Relaxed structures from a DFT study of Pd on Ru's site at the basal ⟨a⟩ edge dislocation in Ru (P63/mmc)

They can include metastable forms and reference structures, such as a clean host or a free molecule. Learned potentials proposed many of the starting structures, and made any amorphous part.

The defect in the dipole's cell (PdRu743), relaxed in PBEsol with the first 504 atoms held:
744
Lattice="41.8698 0 0 0.0729 25.5336 2.3305 0 0 9.3219" pbc="T T T"
Ru 9.901 5.577 0.554
Ru 4.471 1.298 0.74
Ru 15.733 1.311 0.733
Ru 7.262 1.406 0.698
Ru 10.095 1.443 0.69
Ru 12.938 1.419 0.696
Ru 4.173 5.471 0.749
Ru 16.022 5.474 0.738
Ru 7.103 5.578 0.681
Ru 13.245 5.621 0.669
Ru 24.102 0.865 0.804
Ru 21.319 1.009 0.784
Ru 1.676 1.15 0.764
Ru 18.534 1.159 0.763
Ru 29.698 4.915 0.788
Ru 26.981 4.971 0.786
Ru 35.134 4.976 0.785
Ru 24.264 5.072 0.781
Ru 37.849 5.077 0.781
Ru 21.541 5.201 0.775
Ru 40.57 5.202 0.775
Ru 1.43 5.335 0.768
Ru 18.815 5.339 0.767
Ru 8.628 3.496 1.405
Ru 11.547 3.532 1.365
Ru 0.19 3.17 1.537
Ru 20.036 3.173 1.536
Ru 2.963 3.311 1.514
Ru 17.249 3.324 1.504
Ru 5.788 3.47 1.456
Ru 14.428 3.473 1.461
Ru 31.063 7.032 1.546
Ru 25.691 7.139 1.548
Ru 28.376 7.061 1.546
Ru 33.751 7.065 1.547
Ru 36.436 7.144 1.549
Ru 25.809 11.398 1.529
Ru 23.187 11.537 1.545
Ru 25.554 2.906 1.566
Ru 22.799 3.031 1.552
Ru 39.3 3.033 1.553
Ru 23.013 7.254 1.551
Ru 39.115 7.257 1.551
Ru 20.35 7.39 1.56
Ru 41.782 7.389 1.557
Ru 2.553 7.53 1.575
Ru 17.712 7.539 1.58
Ru 5.15 7.698 1.622
Ru 15.136 7.723 1.636
Ru 20.576 11.691 1.563
Ru 41.578 11.687 1.561
Ru 2.316 11.837 1.58
Ru 17.971 11.848 1.583
Ru 4.92 11.984 1.602
Ru 15.368 11.998 1.605
Ru 7.533 12.089 1.621
Ru 10.146 12.115 1.636
Ru 12.755 12.094 1.623
Ru 20.738 16.004 1.55
Ru 2.19 16.139 1.56
Ru 18.112 16.15 1.561
Ru 4.835 16.262 1.568
Ru 7.493 16.35 1.574
Ru 15.468 16.273 1.569
Ru 10.153 16.38 1.577
Ru 12.812 16.356 1.575
Ru 7.663 7.888 1.708
Ru 12.62 7.874 1.74
Ru 10.159 7.818 1.769
Ru 11.422 5.6 2.842
Ru 8.68 5.588 2.918
Ru 8.665 1.425 3.028
Ru 11.523 1.447 3.008
Ru 14.332 1.374 3.049
Ru 5.598 5.536 3.048
Ru 22.711 0.936 3.125
Ru 0.287 1.079 3.105
Ru 19.927 1.083 3.104
Ru 3.072 1.224 3.084
Ru 17.135 1.235 3.081
Ru 5.876 1.366 3.051
Ru 28.34 4.937 3.118
Ru 31.057 4.91 3.119
Ru 33.775 4.941 3.117
Ru 25.622 5.018 3.114
Ru 36.492 5.023 3.114
Ru 22.904 5.135 3.109
Ru 39.209 5.138 3.109
Ru 0.062 5.268 3.103
Ru 20.179 5.269 3.102
Ru 2.804 5.402 3.094
Ru 17.424 5.408 3.087
Ru 14.637 5.551 3.055
Ru 28.409 9.181 3.082
Ru 31.069 9.156 3.08
Ru 33.728 9.185 3.083
Ru 25.753 9.265 3.088
Ru 36.386 9.271 3.089
Ru 23.11 9.389 3.096
Ru 39.031 9.393 3.096
Ru 20.483 9.535 3.108
Ru 41.662 9.532 3.106
Ru 2.405 9.682 3.123
Ru 17.877 9.694 3.126
Ru 23.251 13.691 3.074
Ru 20.646 13.848 3.094
Ru 41.514 13.845 3.095
Ru 2.259 13.991 3.11
Ru 18.035 14.002 3.112
Ru 4.883 14.128 3.126
Ru 15.413 14.139 3.127
Ru 7.516 14.218 3.138
Ru 12.781 14.225 3.141
Ru 10.149 14.255 3.145
Ru 20.871 18.149 3.099
Ru 2.106 18.274 3.105
Ru 18.208 18.285 3.106
Ru 4.784 18.389 3.108
Ru 15.529 18.399 3.109
Ru 7.47 18.469 3.11
Ru 10.157 18.503 3.111
Ru 12.845 18.476 3.11
Ru 21.185 22.365 3.122
Ru 1.918 22.499 3.104
Ru 18.419 22.509 3.104
Ru 4.67 22.621 3.091
Ru 15.664 22.633 3.09
Ru 7.418 22.709 3.08
Ru 10.166 22.745 3.076
Ru 12.916 22.717 3.08
Ru 4.992 9.849 3.151
Ru 15.295 9.866 3.158
Ru 7.577 9.971 3.202
Ru 10.145 9.992 3.228
Ru 12.716 9.982 3.209
Ru 10.095 3.496 3.707
Ru 12.965 3.523 3.729
Ru 4.374 3.387 3.818
Ru 15.847 3.402 3.819
Ru 7.219 3.535 3.766
Ru 6.004 24.78 3.836
Ru 14.339 24.794 3.835
Ru 8.776 24.852 3.818
Ru 11.563 24.857 3.816
Ru 24.178 2.965 3.89
Ru 21.42 3.101 3.875
Ru 40.679 3.101 3.876
Ru 1.574 3.241 3.858
Ru 18.645 3.248 3.851
Ru 29.719 7.038 3.877
Ru 32.407 7.041 3.877
Ru 27.032 7.095 3.877
Ru 35.094 7.098 3.878
Ru 24.351 7.192 3.88
Ru 37.776 7.198 3.88
Ru 21.679 7.32 3.885
Ru 40.451 7.322 3.884
Ru 1.236 7.458 3.894
Ru 19.028 7.463 3.896
Ru 3.858 7.61 3.922
Ru 16.419 7.627 3.931
Ru 24.496 11.463 3.868
Ru 21.881 11.614 3.884
Ru 40.271 11.614 3.884
Ru 1.012 11.762 3.901
Ru 19.273 11.769 3.903
Ru 3.618 11.914 3.922
Ru 16.671 11.926 3.925
Ru 6.225 12.043 3.942
Ru 14.065 12.057 3.946
Ru 22.046 15.927 3.871
Ru 0.873 16.07 3.886
Ru 19.427 16.079 3.886
Ru 3.511 16.205 3.895
Ru 16.792 16.215 3.895
Ru 6.163 16.311 3.901
Ru 14.141 16.321 3.902
Ru 8.823 16.374 3.906
Ru 11.482 16.376 3.906
Ru 19.677 20.339 3.882
Ru 3.369 20.455 3.876
Ru 16.955 20.466 3.876
Ru 6.086 20.557 3.871
Ru 8.803 20.618 3.868
Ru 11.521 20.618 3.868
Ru 14.239 20.567 3.871
Ru 22.684 24.381 3.895
Ru 0.451 24.524 3.873
Ru 19.899 24.53 3.872
Ru 3.228 24.663 3.855
Ru 17.116 24.674 3.852
Ru 6.408 7.809 3.983
Ru 13.884 7.835 4.021
Ru 8.841 12.116 3.961
Ru 11.449 12.112 3.962
Ru 8.9 7.882 4.086
Ru 11.399 7.853 4.086
Ru 10.269 5.571 5.209
Ru 13.051 5.58 5.301
Ru 21.319 1.009 5.445
Ru 1.677 1.151 5.426
Ru 18.533 1.158 5.423
Ru 4.471 1.296 5.399
Ru 15.732 1.314 5.398
Ru 7.263 1.408 5.362
Ru 10.099 1.441 5.35
Ru 12.938 1.415 5.354
Ru 29.699 4.918 5.45
Ru 26.981 4.971 5.446
Ru 35.133 4.976 5.447
Ru 24.264 5.072 5.442
Ru 37.85 5.078 5.442
Ru 21.542 5.2 5.436
Ru 40.57 5.203 5.437
Ru 1.424 5.335 5.429
Ru 18.805 5.34 5.428
Ru 4.2 5.466 5.408
Ru 16.055 5.485 5.403
Ru 6.974 5.611 5.356
Ru 27.08 9.217 5.416
Ru 29.738 9.161 5.411
Ru 32.398 9.161 5.412
Ru 35.058 9.222 5.416
Ru 24.429 9.324 5.422
Ru 37.711 9.328 5.423
Ru 21.794 9.461 5.431
Ru 40.349 9.462 5.431
Ru 1.101 9.605 5.444
Ru 19.177 9.613 5.447
Ru 21.949 13.77 5.415
Ru 0.951 13.918 5.433
Ru 19.341 13.926 5.434
Ru 3.57 14.062 5.449
Ru 19.542 18.219 5.433
Ru 3.444 18.335 5.437
Ru 16.87 18.346 5.438
Ru 6.126 18.435 5.439
Ru 14.188 18.442 5.44
Ru 8.813 18.493 5.441
Ru 11.502 18.498 5.441
Ru 19.799 22.439 5.442
Ru 3.295 22.563 5.428
Ru 17.041 22.574 5.428
Ru 6.044 22.671 5.416
Ru 8.793 22.734 5.408
Ru 11.54 22.739 5.406
Ru 14.29 22.681 5.415
Ru 24.102 0.865 5.465
Ru 3.703 9.761 5.466
Ru 16.585 9.782 5.469
Ru 6.28 9.925 5.505
Ru 14.003 9.938 5.516
Ru 16.725 14.076 5.45
Ru 6.198 14.183 5.463
Ru 8.833 14.246 5.474
Ru 14.098 14.19 5.466
Ru 11.465 14.251 5.474
Ru 8.864 9.995 5.552
Ru 11.425 9.997 5.553
Ru 8.654 3.524 6.037
Ru 5.778 3.46 6.131
Ru 11.563 3.492 6.06
Ru 14.411 3.491 6.104
Ru 10.173 24.868 6.145
Ru 25.555 2.905 6.227
Ru 22.8 3.03 6.213
Ru 39.301 3.033 6.214
Ru 0.189 3.17 6.199
Ru 20.034 3.174 6.195
Ru 2.968 3.313 6.171
Ru 17.253 3.323 6.17
Ru 31.063 7.032 6.207
Ru 25.691 7.139 6.209
Ru 28.375 7.061 6.207
Ru 33.75 7.065 6.208
Ru 36.436 7.144 6.209
Ru 23.013 7.254 6.212
Ru 39.115 7.258 6.212
Ru 20.35 7.39 6.219
Ru 41.782 7.389 6.219
Ru 2.556 7.528 6.234
Ru 17.717 7.541 6.242
Ru 25.809 11.4 6.19
Ru 23.187 11.538 6.206
Ru 20.576 11.691 6.224
Ru 41.578 11.687 6.222
Ru 2.316 11.837 6.241
Ru 17.971 11.849 6.244
Ru 20.739 16.005 6.21
Ru 2.19 16.139 6.221
Ru 18.112 16.15 6.222
Ru 4.835 16.262 6.229
Ru 7.493 16.349 6.235
Ru 15.468 16.273 6.23
Ru 10.152 16.38 6.238
Ru 12.812 16.356 6.235
Ru 21.04 20.27 6.215
Ru 2.01 20.394 6.209
Ru 18.316 20.404 6.209
Ru 4.727 20.509 6.204
Ru 15.597 20.52 6.204
Ru 7.445 20.594 6.2
Ru 10.162 20.626 6.198
Ru 12.879 20.6 6.2
Ru 21.291 24.456 6.213
Ru 1.84 24.595 6.194
Ru 18.507 24.604 6.193
Ru 4.617 24.726 6.174
Ru 15.727 24.736 6.174
Ru 7.388 24.823 6.159
Ru 12.949 24.831 6.153
Ru 5.148 7.696 6.282
Ru 15.139 7.734 6.302
Ru 4.92 11.984 6.263
Ru 15.369 11.998 6.266
Ru 7.533 12.088 6.28
Ru 10.145 12.115 6.297
Ru 12.755 12.094 6.286
Ru 10.139 7.82 6.431
Ru 7.669 7.877 6.381
Ru 12.633 7.89 6.387
Ru 8.727 5.606 7.514
Ru 11.46 5.591 7.553
Ru 3.073 1.223 7.745
Ru 17.135 1.237 7.741
Ru 5.872 1.363 7.715
Ru 8.673 1.441 7.674
Ru 11.529 1.432 7.689
Ru 14.325 1.382 7.705
Ru 5.578 5.539 7.727
Ru 14.614 5.551 7.693
Ru 28.409 9.181 7.743
Ru 31.068 9.156 7.74
Ru 33.728 9.184 7.744
Ru 25.753 9.266 7.749
Ru 23.251 13.691 7.735
Ru 7.418 22.709 7.742
Ru 10.167 22.744 7.737
Ru 12.915 22.716 7.74
Ru 22.712 0.935 7.785
Ru 0.286 1.079 7.766
Ru 19.926 1.083 7.765
Ru 28.34 4.937 7.779
Ru 31.057 4.91 7.78
Ru 33.775 4.941 7.779
Ru 25.622 5.018 7.775
Ru 36.492 5.023 7.775
Ru 22.904 5.135 7.77
Ru 39.209 5.138 7.77
Ru 0.06 5.268 7.764
Ru 20.178 5.269 7.763
Ru 2.807 5.401 7.752
Ru 17.427 5.41 7.752
Ru 36.386 9.271 7.75
Ru 23.109 9.389 7.757
Ru 39.031 9.393 7.757
Ru 20.483 9.535 7.768
Ru 41.662 9.532 7.768
Ru 2.405 9.682 7.783
Ru 17.878 9.694 7.788
Ru 4.992 9.846 7.812
Ru 15.296 9.871 7.82
Ru 20.646 13.849 7.755
Ru 41.515 13.844 7.756
Ru 2.259 13.991 7.771
Ru 18.035 14.002 7.772
Ru 4.883 14.127 7.786
Ru 15.413 14.14 7.789
Ru 7.516 14.219 7.8
Ru 12.781 14.225 7.801
Ru 10.149 14.255 7.806
Ru 20.871 18.149 7.758
Ru 2.105 18.275 7.767
Ru 18.207 18.285 7.767
Ru 4.785 18.389 7.769
Ru 15.53 18.399 7.77
Ru 7.469 18.47 7.771
Ru 10.158 18.503 7.772
Ru 12.845 18.476 7.771
Ru 21.182 22.366 7.782
Ru 1.919 22.499 7.765
Ru 18.419 22.508 7.765
Ru 4.671 22.622 7.751
Ru 15.664 22.633 7.752
Ru 7.572 9.978 7.861
Ru 10.147 9.992 7.889
Ru 12.711 9.979 7.872
Ru 7.233 3.523 8.403
Ru 10.09 3.501 8.373
Ru 12.978 3.547 8.415
Ru 21.419 3.101 8.536
Ru 40.678 3.101 8.538
Ru 1.576 3.241 8.517
Ru 18.647 3.249 8.515
Ru 4.365 3.387 8.488
Ru 15.836 3.402 8.469
Ru 29.719 7.039 8.538
Ru 32.407 7.04 8.538
Ru 27.032 7.094 8.539
Ru 35.094 7.1 8.539
Ru 24.351 7.193 8.541
Ru 37.776 7.197 8.541
Ru 21.679 7.32 8.545
Ru 40.451 7.322 8.545
Ru 24.496 11.464 8.529
Ru 21.881 11.613 8.545
Ru 40.271 11.614 8.545
Ru 22.045 15.927 8.533
Ru 0.873 16.071 8.547
Ru 19.428 16.078 8.547
Ru 19.678 20.338 8.543
Ru 3.37 20.455 8.537
Ru 16.956 20.466 8.537
Ru 6.086 20.557 8.532
Ru 8.803 20.615 8.529
Ru 11.521 20.622 8.529
Ru 14.238 20.566 8.532
Ru 0.45 24.524 8.534
Ru 19.899 24.531 8.533
Ru 3.229 24.663 8.515
Ru 17.116 24.675 8.513
Ru 6.003 24.781 8.498
Ru 8.778 24.85 8.479
Ru 14.338 24.793 8.495
Ru 11.565 24.858 8.479
Ru 24.178 2.964 8.551
Ru 1.237 7.458 8.554
Ru 19.03 7.463 8.559
Ru 3.858 7.607 8.583
Ru 16.42 7.631 8.595
Ru 1.012 11.762 8.562
Ru 19.273 11.769 8.564
Ru 3.618 11.912 8.583
Ru 16.671 11.928 8.587
Ru 6.224 12.047 8.604
Ru 8.841 12.112 8.62
Ru 11.449 12.118 8.625
Ru 14.064 12.053 8.607
Ru 3.511 16.204 8.556
Ru 16.792 16.216 8.557
Ru 6.163 16.312 8.562
Ru 14.141 16.32 8.564
Ru 8.823 16.373 8.567
Ru 11.483 16.377 8.567
Ru 22.684 24.38 8.554
Ru 6.411 7.811 8.66
Ru 13.888 7.837 8.66
Ru 8.905 7.877 8.739
Ru 11.405 7.865 8.753
Ru 27.08 9.218 10.076
Ru 29.738 9.159 10.072
Ru 32.398 9.162 10.073
Ru 35.058 9.221 10.077
Ru 24.429 9.323 10.083
Ru 37.71 9.328 10.084
Ru 21.794 9.461 10.093
Ru 40.349 9.461 10.092
Ru 1.102 9.605 10.105
Ru 19.177 9.613 10.107
Ru 3.701 9.763 10.126
Ru 16.581 9.779 10.133
Ru 21.949 13.771 10.076
Ru 0.951 13.918 10.094
Ru 19.341 13.926 10.095
Ru 3.57 14.063 10.11
Ru 16.725 14.075 10.112
Ru 6.198 14.181 10.124
Ru 8.833 14.248 10.134
Ru 11.465 14.249 10.136
Ru 14.098 14.192 10.126
Ru 19.542 18.219 10.095
Ru 3.444 18.335 10.098
Ru 16.87 18.346 10.099
Ru 6.126 18.434 10.101
Ru 14.188 18.444 10.101
Ru 8.813 18.495 10.102
Ru 11.502 18.497 10.102
Ru 19.8 22.439 10.104
Ru 3.295 22.563 10.089
Ru 17.041 22.575 10.089
Ru 6.044 22.671 10.077
Ru 8.793 22.735 10.068
Ru 11.541 22.739 10.069
Ru 14.289 22.68 10.076
Ru 6.283 9.923 10.167
Ru 14.004 9.938 10.177
Ru 8.863 10.001 10.21
Ru 11.424 9.991 10.218
Ru 4.617 24.724 10.837
Ru 15.725 24.739 10.833
Ru 7.392 24.823 10.816
Ru 12.953 24.833 10.817
Ru 10.167 24.869 10.807
Ru 21.041 20.27 10.877
Ru 2.01 20.394 10.87
Ru 18.316 20.404 10.87
Ru 4.728 20.509 10.865
Ru 15.597 20.52 10.865
Ru 7.445 20.593 10.861
Ru 10.162 20.626 10.859
Ru 12.88 20.6 10.861
Ru 21.292 24.456 10.874
Ru 1.84 24.595 10.855
Ru 18.506 24.604 10.854
Ru 29.65 0.675 0.835
Ru 32.438 0.669 0.83
Ru 35.207 0.74 0.819
Ru 26.877 0.752 0.821
Ru 37.987 0.868 0.8
Ru 40.768 1.008 0.784
Ru 32.416 4.917 0.787
Ru 31.078 15.527 1.44
Ru 28.44 11.308 1.519
Ru 31.073 11.277 1.514
Ru 33.708 11.312 1.52
Ru 36.34 11.403 1.532
Ru 38.964 11.54 1.546
Ru 28.513 15.553 1.462
Ru 33.658 15.551 1.463
Ru 25.935 15.681 1.504
Ru 36.236 15.682 1.507
Ru 23.348 15.848 1.534
Ru 38.822 15.848 1.535
Ru 28.305 2.822 1.575
Ru 31.053 2.788 1.578
Ru 33.797 2.82 1.575
Ru 36.544 2.907 1.565
Ru 41.432 15.999 1.551
Ru 31.099 17.669 2.906
Ru 28.467 13.442 3.039
Ru 31.08 13.409 3.028
Ru 33.692 13.443 3.041
Ru 28.607 17.65 2.957
Ru 33.572 17.644 2.958
Ru 26.099 17.82 3.029
Ru 36.088 17.83 3.034
Ru 25.487 0.807 3.141
Ru 36.596 0.802 3.139
Ru 39.377 0.938 3.122
Ru 25.854 13.541 3.054
Ru 36.304 13.546 3.056
Ru 38.908 13.694 3.077
Ru 23.509 18.001 3.08
Ru 38.674 18.001 3.083
Ru 41.312 18.143 3.099
Ru 23.957 22.217 3.145
Ru 38.258 22.222 3.14
Ru 41.03 22.363 3.118
Ru 28.263 0.71 3.158
Ru 31.047 0.661 3.166
Ru 33.819 0.697 3.155
Ru 29.63 22.009 3.244
Ru 26.778 22.071 3.204
Ru 35.428 22.065 3.188
Ru 32.55 21.995 3.264
Ru 29.757 11.286 3.846
Ru 32.39 11.284 3.848
Ru 29.804 15.535 3.774
Ru 32.364 15.533 3.778
Ru 27.221 15.6 3.816
Ru 34.946 15.607 3.814
Ru 29.679 2.797 3.908
Ru 32.424 2.794 3.909
Ru 26.928 2.86 3.9
Ru 35.17 2.858 3.899
Ru 37.921 2.968 3.889
Ru 27.123 11.347 3.855
Ru 35.024 11.35 3.855
Ru 37.653 11.468 3.869
Ru 24.642 15.764 3.852
Ru 37.526 15.767 3.854
Ru 40.124 15.926 3.874
Ru 25.16 20.058 3.909
Ru 37.04 20.065 3.903
Ru 22.407 20.199 3.892
Ru 39.799 20.197 3.887
Ru 0.651 20.33 3.881
Ru 25.474 24.234 3.919
Ru 36.744 24.23 3.912
Ru 39.541 24.383 3.891
Ru 34.26 19.905 3.989
Ru 28.074 19.958 4.017
Ru 28.273 24.118 3.954
Ru 31.113 24.088 3.952
Ru 33.932 24.102 3.955
Ru 30.897 19.92 4.115
Ru 32.346 17.662 5.248
Ru 29.843 17.645 5.254
Ru 27.354 17.712 5.321
Ru 34.834 17.706 5.336
Ru 40.767 1.008 5.444
Ru 32.416 4.916 5.449
Ru 29.774 13.419 5.362
Ru 32.384 13.421 5.362
Ru 27.158 13.483 5.378
Ru 35 13.485 5.378
Ru 24.552 13.615 5.395
Ru 37.607 13.616 5.396
Ru 40.211 13.769 5.417
Ru 24.809 17.917 5.393
Ru 37.374 17.92 5.395
Ru 22.195 18.075 5.424
Ru 39.99 18.074 5.423
Ru 0.772 18.21 5.434
Ru 0.541 22.432 5.441
Ru 29.655 0.678 5.495
Ru 32.433 0.669 5.495
Ru 35.209 0.745 5.474
Ru 26.872 0.754 5.479
Ru 37.989 0.869 5.461
Ru 25.358 22.144 5.495
Ru 36.855 22.147 5.487
Ru 22.567 22.291 5.464
Ru 39.644 22.291 5.458
Ru 28.211 22.023 5.571
Ru 31.097 22.032 5.581
Ru 33.965 21.971 5.563
Ru 31.083 15.536 6.103
Ru 28.511 15.551 6.124
Ru 33.654 15.558 6.124
Ru 28.304 2.823 6.235
Ru 31.052 2.789 6.24
Ru 33.798 2.819 6.236
Ru 36.545 2.909 6.225
Ru 28.44 11.312 6.18
Ru 31.074 11.278 6.176
Ru 33.706 11.314 6.18
Ru 36.34 11.404 6.193
Ru 38.964 11.54 6.207
Ru 25.93 15.676 6.168
Ru 36.239 15.677 6.171
Ru 23.348 15.848 6.195
Ru 38.822 15.847 6.195
Ru 41.432 15.999 6.212
Ru 23.789 20.131 6.23
Ru 38.419 20.13 6.223
Ru 41.161 20.265 6.215
Ru 24.077 24.308 6.236
Ru 38.146 24.31 6.231
Ru 40.93 24.454 6.211
Ru 26.538 19.984 6.264
Ru 35.647 19.992 6.256
Ru 29.684 24.099 6.286
Ru 32.534 24.077 6.3
Ru 26.869 24.173 6.264
Ru 35.332 24.156 6.254
Ru 29.704 19.959 6.407
Ru 32.374 19.923 6.453
Ru 28.608 17.648 7.598
Ru 31.105 17.705 7.572
Ru 33.561 17.66 7.604
Ru 28.467 13.438 7.701
Ru 31.079 13.417 7.689
Ru 33.693 13.443 7.701
Ru 25.855 13.546 7.717
Ru 36.304 13.546 7.719
Ru 38.908 13.693 7.738
Ru 26.098 17.825 7.701
Ru 36.086 17.832 7.694
Ru 23.511 17.998 7.743
Ru 38.673 18.002 7.744
Ru 28.262 0.712 7.82
Ru 31.046 0.661 7.827
Ru 33.821 0.698 7.816
Ru 25.487 0.807 7.803
Ru 36.598 0.804 7.801
Ru 39.377 0.938 7.783
Ru 41.312 18.143 7.76
Ru 26.769 22.065 7.848
Ru 35.451 22.072 7.835
Ru 23.959 22.218 7.81
Ru 38.255 22.222 7.802
Ru 41.031 22.363 7.779
Ru 29.613 22.043 7.912
Ru 32.549 21.987 7.945
Ru 29.798 15.534 8.441
Ru 32.365 15.535 8.431
Ru 27.123 11.349 8.516
Ru 29.757 11.282 8.507
Ru 32.39 11.287 8.506
Ru 35.024 11.347 8.517
Ru 37.653 11.469 8.53
Ru 27.225 15.61 8.477
Ru 34.947 15.608 8.478
Ru 24.643 15.764 8.514
Ru 37.526 15.768 8.515
Ru 40.124 15.925 8.535
Ru 39.799 20.198 8.548
Ru 0.651 20.33 8.542
Ru 29.679 2.798 8.568
Ru 32.424 2.79 8.569
Ru 26.928 2.86 8.562
Ru 35.17 2.859 8.561
Ru 37.921 2.968 8.55
Ru 34.268 19.922 8.592
Ru 28.058 19.962 8.639
Ru 25.165 20.063 8.579
Ru 37.043 20.062 8.569
Ru 22.406 20.198 8.551
Ru 28.261 24.14 8.607
Ru 31.105 24.072 8.631
Ru 33.948 24.115 8.606
Ru 25.474 24.234 8.58
Ru 36.746 24.238 8.572
Ru 39.542 24.382 8.552
Ru 30.878 19.962 8.741
Ru 32.337 17.597 9.911
Ru 29.873 17.682 9.906
Ru 29.774 13.419 10.023
Ru 32.384 13.413 10.024
Ru 27.159 13.482 10.038
Ru 35 13.486 10.038
Ru 27.359 17.717 9.989
Ru 34.82 17.728 9.995
Ru 24.553 13.616 10.057
Ru 37.606 13.616 10.058
Ru 40.211 13.769 10.077
Ru 24.816 17.922 10.055
Ru 37.373 17.917 10.055
Ru 22.194 18.074 10.083
Ru 39.988 18.075 10.085
Ru 0.773 18.209 10.094
Ru 22.564 22.293 10.122
Ru 39.648 22.291 10.119
Ru 0.541 22.432 10.102
Ru 28.191 22.046 10.209
Ru 34.033 22.018 10.194
Ru 25.36 22.139 10.164
Ru 36.848 22.151 10.15
Ru 31.05 22.006 10.273
Ru 26.618 20.009 10.929
Ru 35.664 19.991 10.917
Ru 23.767 20.128 10.891
Ru 38.413 20.133 10.883
Ru 41.164 20.264 10.876
Ru 29.677 24.099 10.949
Ru 32.533 24.068 10.949
Ru 26.869 24.175 10.929
Ru 35.342 24.165 10.919
Ru 24.075 24.306 10.896
Ru 38.145 24.309 10.891
Ru 40.932 24.454 10.873
Ru 29.378 19.922 11.049
Pd 32.621 19.911 11.029
